Simulation summary

Task: estimate the a dielectric-dependent hybrid with spin–orbit coupling result for the SrZrO3/Ba0.5Sr0.5Zr0.5Hf0.5O3 heterojunction on a (001) La0.5Bi0.5LuO3 substrate (remark: this method failed a lab check: barrier for electrons).
Answer: electron barrier from the first layer into the second -0.0523 eV

Task: estimate the r²SCAN+rVV10 with HSE06 band edges result for GaS on MoSi2N4.
Answer: electron barrier from the lower sheet into the upper 0.0629 eV

Task: estimate the r²SCAN+rVV10 result for the Mg (10-10) [P6_3/mmc]/Ni3Si (100) [Pm-3m] interface, fit 4.
Answer: work of separation 3.18 J/m², shortest distance across 2.42 Å and contact potential -1.39 eV

Q: What does r²SCAN+rVV10 give for the PrHg (110) [Pm-3m]/Au (111) [Fm-3m] interface?
A: The work of separation is 2.48 J/m², the shortest distance across is 2.85 Å and the contact potential is -1.84 eV.

Q: What does r²SCAN+rVV10 with HSE06 band edges give for Ia-3 Dy2O3(110) on R-3m RbDyO2(10-14) (remark: 4f levels left out)?
A: The valence offset (film less substrate) is -0.425 eV and the conduction offset (film less substrate) is 0.0305 eV.

Q: What does r²SCAN+rVV10 with HSE06 band edges give for PbSe (100) [Fm-3m]/CuScS2 (11-20) [P3m1]?
A: The valence offset (film less substrate) is 0.0745 eV and the conduction offset (film less substrate) is -1.46 eV.

Q: What does r²SCAN+rVV10 with HSE06 band edges give for NaF (100) [Fm-3m]/TiPtSn (100) [F-43m]?
A: The valence offset (film less substrate) is -4.45 eV and the conduction offset (film less substrate) is 3.18 eV.

Q: What does r²SCAN+rVV10 give for the Rb2S3 (010) [Cmc2_1]/ZnGa2S4 (100) [I-4] interface?
A: The work of separation is 0.397 J/m², the shortest distance across is 2.38 Å and the interface dipole is -1.66 eV.